Simulation summary

tetragonal InAgTe2 (space group No. 122), neutral Ag-site vacancy (V_Ag), Ag-rich regime
functional: r2SCAN+rVV10
formation energy: 0.43 eV